CaGa2SiN4 (I-42m) by PBEsol (remark: without LO-TO splitting) → top optical phonon 819 cm⁻¹
HfPt8 intermetallic (I4/mmm) by PET-MAD-S 1.6 (machine-learned potential) (remark: without LO-TO splitting) → top optical phonon 168 cm⁻¹